Relaxed structures from a DFT study of Cr on B's site in BN (F-43m)

They can include metastable forms and reference structures, such as a clean host or a free molecule. Learned potentials proposed many of the starting structures, and made any amorphous part.

A periodic cell (B107CrN108, charge +1, net moment 2 μB), relaxed in HSE06:
216
Lattice="0 10.8294 0 -10.8294 0 0 0 0 10.8294" pbc="T T T"
B -7.211 0 -0.001
B -3.621 0 -0.001
B -5.416 1.808 -0.001
B -8.978 1.852 0.002
B -3.625 3.624 -0.001
B -0.001 3.619 -0.001
B -9.022 5.415 -0.001
B -5.416 5.415 -0.001
B -1.81 5.415 -0.001
B -7.206 7.205 -0.001
B -0.001 7.21 -0.001
B -5.416 9.021 -0.001
B -1.853 8.977 0.001
N -6.317 0.903 0.903
N -2.715 0.903 0.903
N -8.099 2.732 0.905
N -4.517 2.71 0.903
N -0.905 2.713 0.903
N -9.927 4.514 0.903
N -6.313 4.517 0.903
N -2.712 4.515 0.903
N -8.12 6.314 0.903
N -4.519 6.312 0.903
N -0.905 6.315 0.903
N -9.927 8.116 0.903
N -6.316 8.118 0.903
N -2.733 8.097 0.905
N -8.118 9.925 0.903
N -4.515 9.925 0.903
N -9.812 1.019 1.019
N -1.019 9.811 1.017
B -5.416 0 1.807
B -7.205 1.812 1.811
B -3.62 1.811 1.81
B -9.018 3.625 1.811
B -5.415 3.614 1.807
B -1.813 3.618 1.81
B -7.217 5.415 1.807
B -3.615 5.414 1.807
B -0.001 5.415 1.807
B -9.019 7.211 1.81
B -5.417 7.215 1.807
B -1.813 7.204 1.811
B -7.212 9.018 1.81
B -3.626 9.017 1.811
B -8.979 0.002 1.851
B 0.001 1.852 1.851
B -0.004 8.977 1.851
B -1.853 10.827 1.851
N -8.099 0.906 2.731
N -4.517 0.904 2.71
N -0.905 0.903 2.712
N -9.925 2.732 2.731
N -6.314 2.711 2.71
N -2.711 2.709 2.708
N -8.12 4.516 2.71
N -4.514 4.513 2.708
N -0.905 4.515 2.71
N -9.927 6.314 2.71
N -6.318 6.316 2.708
N -2.713 6.313 2.71
N -8.122 8.12 2.708
N -4.518 8.118 2.71
N -0.907 8.097 2.731
N -9.927 9.925 2.712
N -6.316 9.925 2.71
N -2.733 9.923 2.731
B -7.206 -0.001 3.623
B -3.625 0 3.623
B -0.001 0 3.619
B -9.018 1.812 3.624
B -5.415 1.808 3.613
B -1.813 1.811 3.618
B -7.217 3.613 3.612
B -3.614 3.612 3.612
B -0.002 3.624 3.623
B -9.023 5.416 3.613
B -5.416 5.415 3.611
B -1.809 5.414 3.613
B -7.218 7.217 3.612
B -3.614 7.216 3.612
B -0.001 7.205 3.623
B -9.019 9.018 3.618
B -5.417 9.021 3.613
B -1.813 9.017 3.624
N -9.927 0.903 4.513
N -6.313 0.903 4.517
N -2.712 0.904 4.514
N -8.12 2.711 4.516
N -4.514 2.709 4.512
N -0.905 2.71 4.514
N -9.927 4.517 4.517
N -6.318 4.513 4.512
N -2.711 4.513 4.512
N -8.121 6.316 4.512
N -4.515 6.316 4.512
N -0.905 6.312 4.516
N -9.927 8.118 4.514
N -6.318 8.12 4.512
N -2.713 8.118 4.516
N -8.12 9.925 4.514
N -4.519 9.926 4.516
N -0.905 9.925 4.513
B -9.022 0 5.414
B -5.416 0 5.414
B -1.81 0 5.414
B -7.217 1.808 5.415
B -3.615 1.808 5.413
B -0.001 1.808 5.414
B -9.023 3.614 5.415
B -5.416 3.612 5.414
B -1.809 3.614 5.413
B -7.219 5.415 5.414
B -3.613 5.415 5.414
B -0.001 5.415 5.414
B -9.023 7.215 5.413
B -5.416 7.217 5.414
B -1.809 7.215 5.415
B -7.217 9.021 5.413
B -3.615 9.021 5.415
B -0.001 9.021 5.414
N -8.12 0.904 6.313
N -4.519 0.903 6.311
N -0.905 0.903 6.315
N -9.927 2.71 6.313
N -6.318 2.709 6.316
N -2.713 2.711 6.312
N -8.121 4.512 6.316
N -4.515 4.513 6.315
N -0.905 4.517 6.311
N -9.927 6.312 6.311
N -6.318 6.316 6.315
N -2.711 6.316 6.316
N -8.12 8.118 6.312
N -4.514 8.12 6.316
N -0.905 8.118 6.313
N -9.927 9.925 6.315
N -6.313 9.926 6.311
N -2.712 9.925 6.313
B -7.206 0 7.204
B -3.625 -0.001 7.204
B -0.001 0 7.209
B -9.019 1.811 7.21
B -5.417 1.808 7.214
B -1.813 1.812 7.203
B -7.218 3.612 7.216
B -3.614 3.613 7.215
B -0.001 3.624 7.204
B -9.023 5.414 7.214
B -5.416 5.415 7.217
B -1.809 5.415 7.214
B -7.217 7.216 7.215
B -3.614 7.217 7.216
B -0.002 7.205 7.204
B -9.018 9.017 7.203
B -5.415 9.021 7.214
B -1.813 9.018 7.21
N -9.927 0.903 8.116
N -6.316 0.904 8.118
N -2.734 0.906 8.096
N -8.122 2.709 8.119
N -4.518 2.711 8.117
N -0.907 2.732 8.096
N -9.927 4.515 8.118
N -6.318 4.512 8.119
N -2.713 4.516 8.117
N -8.12 6.313 8.117
N -4.514 6.316 8.119
N -0.905 6.314 8.118
N -9.925 8.097 8.096
N -6.314 8.118 8.117
N -2.711 8.12 8.119
N -8.099 9.923 8.096
N -4.517 9.925 8.118
N -0.905 9.925 8.116
B -5.416 0 9.02
B -1.854 0.002 8.976
B -7.212 1.811 9.017
B -3.627 1.812 9.016
B -0.004 1.852 8.976
B -9.019 3.618 9.017
B -5.417 3.614 9.02
B -1.813 3.625 9.016
B -7.217 5.414 9.02
B -3.615 5.416 9.02
B -0.001 5.415 9.02
B -9.018 7.204 9.016
B -5.415 7.215 9.02
B -1.813 7.211 9.017
B -7.205 9.017 9.016
B -3.62 9.018 9.017
B 0.001 8.977 8.976
B -8.978 10.827 8.976
N -1.021 1.019 9.81
N -9.812 9.809 9.81
N -8.118 0.903 9.925
N -4.515 0.903 9.925
N -9.927 2.713 9.925
N -6.316 2.71 9.925
N -2.734 2.732 9.923
N -8.12 4.515 9.925
N -4.519 4.517 9.925
N -0.905 4.514 9.925
N -9.927 6.315 9.925
N -6.313 6.312 9.925
N -2.712 6.314 9.925
N -8.099 8.097 9.923
N -4.517 8.118 9.925
N -0.905 8.116 9.925
N -6.317 9.925 9.925
N -2.715 9.925 9.925
Cr 0 0.001 10.827
B -1.854 1.852 10.826
B -7.206 3.624 10.828
B -3.625 7.205 10.828
B -8.979 8.977 10.826

A periodic cell (B107CrN108, net moment 3 μB), relaxed in HSE06:
216
Lattice="0 10.8294 0 -10.8294 0 0 0 0 10.8294" pbc="T T T"
B -8.97 1.839 0.036
B -5.414 1.807 -0.001
B -7.203 3.625 0.003
B 0 3.607 -0.001
B -9.023 5.413 0
B -5.414 5.417 -0.001
B -3.62 7.207 0
B 0 7.218 -0.001
B -5.414 9.02 -0.001
B -1.836 8.996 0.011
B -7.212 10.826 0.004
N -6.312 0.904 0.906
N -2.714 0.9 0.896
N -8.083 2.742 0.912
N -4.514 2.711 0.902
N -0.896 2.697 0.895
N -9.925 4.511 0.904
N -6.308 4.52 0.904
N -2.708 4.511 0.901
N -8.119 6.314 0.903
N -4.516 6.311 0.902
N -0.903 6.314 0.902
N -9.926 8.118 0.902
N -6.313 8.116 0.904
N -2.733 8.096 0.904
N -8.108 9.925 0.908
N -4.514 9.923 0.903
N -1.016 9.81 1.016
N -9.737 1.033 1.091
B -7.198 1.812 1.821
B -3.612 1.805 1.804
B -9.012 3.626 1.816
B -5.41 3.614 1.807
B -1.804 3.606 1.803
B -7.215 5.418 1.807
B -3.61 5.412 1.805
B 0.001 5.413 1.805
B -9.022 7.217 1.806
B -5.414 7.215 1.806
B -1.81 7.208 1.809
B -7.212 9.02 1.808
B -3.621 9.016 1.809
B -0.011 8.996 1.836
B -5.412 10.827 1.807
B -1.838 10.81 1.838
B -8.965 0.014 1.863
B -10.793 1.838 1.858
N -4.513 0.903 2.709
N -0.897 0.9 2.713
N -9.916 2.742 2.745
N -6.306 2.714 2.715
N -2.706 2.705 2.705
N -8.115 4.52 2.714
N -4.51 4.512 2.708
N -0.902 4.511 2.707
N -9.925 6.314 2.709
N -6.315 6.317 2.709
N -2.71 6.311 2.709
N -8.119 8.119 2.709
N -4.515 8.116 2.71
N -0.904 8.096 2.732
N -9.92 9.925 2.72
N -6.31 9.923 2.713
N -2.733 9.922 2.732
N -8.071 0.904 2.758
B -7.196 0.001 3.632
B -9.007 1.812 3.63
B -5.41 1.807 3.614
B -1.804 1.805 3.612
B -10.825 3.625 3.625
B -7.214 3.614 3.615
B -3.609 3.61 3.608
B -9.021 5.418 3.613
B -5.413 5.415 3.61
B -1.806 5.412 3.609
B -7.218 7.218 3.611
B -3.611 7.215 3.61
B -0.001 7.207 3.62
B -9.02 9.02 3.616
B -5.414 9.02 3.612
B -1.81 9.016 3.62
B -10.824 10.826 3.616
B -3.621 10.826 3.62
N -9.922 0.904 4.516
N -6.305 0.903 4.523
N -2.71 0.903 4.512
N -8.114 2.714 4.522
N -4.511 2.71 4.51
N -0.903 2.71 4.514
N -9.925 4.52 4.52
N -6.315 4.514 4.514
N -2.709 4.512 4.509
N -8.119 6.317 4.513
N -4.513 6.315 4.512
N -0.903 6.311 4.515
N -9.925 8.116 4.516
N -6.316 8.119 4.513
N -2.711 8.116 4.515
N -8.116 9.923 4.519
N -4.517 9.924 4.516
N -0.903 9.923 4.514
B -5.414 -0.001 5.414
B -7.214 1.807 5.418
B -3.614 1.807 5.409
B 0 1.807 5.414
B -9.021 3.614 5.418
B -5.414 3.612 5.414
B -1.808 3.614 5.41
B -7.218 5.415 5.415
B -3.611 5.415 5.412
B 0 5.417 5.414
B -9.022 7.215 5.414
B -5.414 7.218 5.414
B -1.807 7.215 5.413
B -7.216 9.02 5.414
B -3.613 9.02 5.413
B 0 9.02 5.414
B -9.021 10.827 5.416
B -1.808 10.827 5.412
N -8.119 0.903 6.316
N -4.524 0.903 6.304
N -0.907 0.904 6.311
N -9.926 2.711 6.314
N -6.318 2.71 6.317
N -2.715 2.714 6.306
N -8.121 4.512 6.319
N -4.515 4.514 6.314
N -0.904 4.52 6.308
N -9.926 6.31 6.313
N -6.317 6.315 6.316
N -2.71 6.317 6.314
N -8.118 8.116 6.313
N -4.513 8.119 6.315
N -0.904 8.116 6.312
N -9.926 9.923 6.314
N -6.312 9.924 6.311
N -2.714 9.923 6.309
B -3.633 0.001 7.195
B -9.025 1.805 7.216
B -5.419 1.807 7.214
B -1.822 1.812 7.197
B -7.22 3.61 7.219
B -3.615 3.614 7.213
B -0.004 3.625 7.202
B -9.023 5.412 7.218
B -5.416 5.415 7.217
B -1.808 5.418 7.214
B -10.828 7.207 7.208
B -7.218 7.215 7.217
B -3.611 7.218 7.217
B -9.019 9.016 7.207
B -5.415 9.02 7.215
B -1.808 9.02 7.211
B -7.208 10.826 7.207
B -0.005 10.826 7.212
N -9.933 0.9 8.114
N -6.316 0.903 8.118
N -2.759 0.904 8.07
N -8.123 2.705 8.123
N -4.523 2.714 8.113
N -0.913 2.742 8.082
N -9.927 4.511 8.12
N -6.319 4.512 8.12
N -2.715 4.52 8.114
N -8.119 6.311 8.118
N -4.514 6.317 8.119
N -0.904 6.314 8.118
N -9.925 8.096 8.096
N -6.314 8.116 8.117
N -2.71 8.119 8.119
N -8.096 9.922 8.096
N -4.519 9.923 8.115
N -0.909 9.925 8.108
B -1.864 0.014 8.965
B -7.217 1.805 9.024
B -3.631 1.812 9.006
B -0.037 1.839 8.969
B -9.025 3.606 9.024
B -5.419 3.614 9.021
B -1.817 3.626 9.012
B -7.219 5.412 9.022
B -3.614 5.418 9.02
B 0 5.413 9.022
B -9.019 7.208 9.018
B -5.415 7.215 9.021
B -1.806 7.217 9.022
B -10.818 8.996 8.992
B -7.208 9.015 9.018
B -3.617 9.02 9.02
B -8.99 10.81 8.99
B -5.416 10.827 9.02
N -1.092 1.034 9.737
N -9.812 9.809 9.812
N -8.115 0.9 9.932
N -4.517 0.904 9.922
N -9.934 2.697 9.933
N -6.315 2.71 9.926
N -2.746 2.742 9.916
N -8.121 4.511 9.926
N -4.521 4.52 9.924
N -0.904 4.511 9.924
N -9.926 6.314 9.925
N -6.313 6.31 9.925
N -2.71 6.314 9.924
N -8.096 8.095 9.924
N -4.516 8.116 9.924
N -0.903 8.118 9.926
N -6.315 9.923 9.925
N -2.721 9.925 9.92
Cr 0.001 0.094 10.828
B -1.859 1.838 10.792
B -3.626 3.625 10.824
B -1.806 5.413 10.828
B -7.208 7.207 10.828
B -8.992 8.995 10.817
B -3.616 10.826 10.823

A periodic cell (B107CrN108, charge -1, net moment 4 μB), relaxed in HSE06:
216
Lattice="0 10.8294 0 -10.8294 0 0 0 0 10.8294" pbc="T T T"
B -5.41 1.811 0.003
B -7.221 3.611 0.001
B -10.827 7.219 0.001
B -1.809 9.019 0.003
N -2.53 4.375 0.724
N -4.692 6.458 0.719
N -9.92 0.893 0.9
N -6.319 0.901 0.901
N -2.705 0.901 0.899
N -8.126 2.701 0.9
N -4.508 2.711 0.906
N -0.865 2.671 0.894
N -9.922 4.509 0.898
N -6.331 4.512 0.902
N -8.127 6.32 0.898
N -0.888 6.317 0.902
N -9.923 8.128 0.9
N -2.712 8.119 0.906
N -6.355 8.159 0.893
N -8.129 9.936 0.899
N -4.514 9.928 0.899
N -0.9 9.928 0.901
B -9.024 0 1.804
B -5.415 0 1.804
B -1.804 0 1.804
B -10.816 1.791 1.799
B -7.233 1.79 1.809
B -3.61 1.811 1.804
B -9.024 3.607 1.804
B -5.45 3.59 1.841
B -1.77 3.591 1.768
B -10.825 5.415 1.804
B -7.223 5.414 1.804
Cr -3.611 5.415 1.806
B -9.024 7.222 1.804
B -5.45 7.239 1.766
B -1.77 7.239 1.84
B -10.816 9.038 1.809
B -7.232 9.038 1.799
B -3.609 9.018 1.803
N -8.13 0.892 2.708
N -4.514 0.9 2.709
N -0.9 0.901 2.707
N -9.923 2.701 2.708
N -6.357 2.669 2.714
N -2.712 2.711 2.702
N -8.127 4.509 2.71
N -0.888 4.513 2.706
N -9.922 6.32 2.71
N -6.331 6.316 2.705
N -8.126 8.128 2.708
N -4.507 8.117 2.701
N -0.863 8.16 2.714
N -9.919 9.936 2.708
N -6.319 9.928 2.707
N -2.705 9.928 2.708
N -4.695 4.367 2.889
N -2.525 6.458 2.886
B -10.828 0.004 3.61
B -3.609 0 3.609
B -9.027 1.801 3.611
B -5.424 1.792 3.619
B -1.809 1.811 3.605
B -10.827 3.611 3.607
B -7.235 3.601 3.622
B -3.647 3.59 3.644
B -9.024 5.415 3.612
B -5.455 5.388 3.65
B -1.764 5.439 3.649
B -10.814 7.228 3.621
B -7.221 7.218 3.606
B -3.572 7.239 3.645
B -9.022 9.028 3.611
B -5.41 9.018 3.605
B -1.795 9.037 3.618
B -7.221 10.825 3.61
N -9.927 0.902 4.514
N -6.324 0.893 4.518
N -2.707 0.901 4.513
N -8.131 2.699 4.519
N -0.903 2.708 4.511
N -9.922 4.51 4.517
N -2.708 4.512 4.526
N -8.127 6.319 4.517
N -4.511 6.316 4.525
N -9.918 8.13 4.519
N -6.317 8.121 4.511
N -2.699 8.159 4.55
N -8.121 9.927 4.514
N -4.513 9.928 4.513
N -0.896 9.936 4.518
N -4.52 2.669 4.551
N -6.366 4.508 4.56
N -0.854 6.321 4.559
B -9.024 0 5.415
B -1.803 0.004 5.415
B -7.223 1.8 5.418
B -3.615 1.79 5.427
B -0.001 1.805 5.412
B -9.027 3.607 5.417
B -5.427 3.601 5.429
B -1.807 3.611 5.416
B -10.81 5.418 5.432
B -7.238 5.41 5.433
B -3.609 5.414 5.417
B -9.021 7.222 5.417
B -5.412 7.218 5.415
B -1.791 7.228 5.429
B -10.825 9.029 5.417
B -7.218 9.024 5.412
B -3.604 9.038 5.427
B -5.416 10.825 5.415
N -8.124 0.9 6.318
N -4.514 0.893 6.324
N -0.9 0.902 6.316
N -9.927 2.703 6.316
N -6.325 2.699 6.325
N -2.706 2.701 6.32
N -8.133 4.51 6.327
N -4.516 4.509 6.321
N -0.897 4.51 6.321
N -9.916 6.319 6.327
N -6.322 6.319 6.321
N -2.703 6.32 6.321
N -8.122 8.125 6.316
N -4.513 8.128 6.32
N -0.895 8.13 6.325
N -9.925 9.929 6.318
N -6.319 9.927 6.316
N -2.705 9.936 6.324
B -7.22 0 7.219
B -3.61 0 7.219
B 0.001 0 7.219
B -9.024 1.803 7.219
B -5.417 1.801 7.221
B -1.803 1.801 7.216
B -10.826 3.607 7.216
B -7.223 3.607 7.221
B -3.61 3.607 7.219
B -9.024 5.415 7.219
B -5.418 5.415 7.219
B -1.801 5.415 7.219
B -10.825 7.222 7.221
B -7.223 7.222 7.216
B -3.609 7.222 7.219
B -9.024 9.026 7.219
B -5.416 9.028 7.216
B -1.803 9.028 7.221
N -9.925 0.9 8.119
N -6.319 0.902 8.122
N -2.705 0.893 8.114
N -8.122 2.703 8.121
N -4.513 2.701 8.117
N -0.895 2.699 8.113
N -9.916 4.51 8.111
N -6.323 4.51 8.116
N -2.704 4.509 8.116
N -8.133 6.319 8.11
N -4.516 6.32 8.116
N -0.897 6.319 8.116
N -9.927 8.126 8.121
N -6.325 8.13 8.112
N -2.706 8.128 8.117
N -8.124 9.929 8.119
N -4.514 9.936 8.113
N -0.9 9.927 8.122
B -9.024 0 9.023
B -5.416 0.004 9.022
B -10.826 1.8 9.02
B -7.218 1.805 9.025
B -3.605 1.791 9.011
B -9.022 3.607 9.02
B -5.412 3.611 9.022
B -1.792 3.602 9.009
B -10.811 5.411 9.005
B -7.238 5.418 9.005
B -3.609 5.415 9.02
B -9.027 7.222 9.02
B -5.427 7.228 9.008
B -1.807 7.219 9.021
B -7.223 9.029 9.02
B -3.615 9.038 9.01
B -0.001 9.024 9.025
B -1.803 10.826 9.022
N -8.122 0.902 9.924
N -4.513 0.901 9.924
N -0.896 0.894 9.92
N -9.918 2.699 9.919
N -6.317 2.708 9.926
N -2.7 2.671 9.889
N -8.127 4.51 9.92
N -4.512 4.513 9.912
N -0.855 4.509 9.879
N -9.922 6.319 9.92
N -6.365 6.321 9.878
N -2.708 6.317 9.911
N -8.131 8.13 9.918
N -0.903 8.121 9.926
N -4.519 8.16 9.887
N -9.927 9.927 9.924
N -6.323 9.936 9.919
N -2.707 9.928 9.924
B -7.221 0.004 10.827
B -3.609 0 10.828
B -9.022 1.801 10.826
B -1.795 1.792 10.819
B -10.814 3.602 10.816
B -3.574 3.591 10.794
B -9.024 5.415 10.825
B -5.455 5.439 10.788
B -1.765 5.392 10.789
B -7.235 7.228 10.815
B -3.645 7.238 10.794
B -9.027 9.028 10.826
B -5.423 9.037 10.818
B -10.828 10.826 10.827
